Calculated properties

crystal, symmetry, case, method, "ΔE_ads of H* (MLFF energy, MLFF-optimised geometry) [eV]", "ΔE_ads of S* (MLFF energy, MLFF-optimised geometry) [eV]", "ΔE_ads(H*) − ΔE_ads(S*) (MLFF energies, MLFF-optimised structures) [eV]"
orthorhombic gold thallium phosphide (Au₂TlP₂), Cmcm, (110) face, "PET-MAD, on a structure that it relaxed and DFT didn't", -0.24, -0.55, 0.31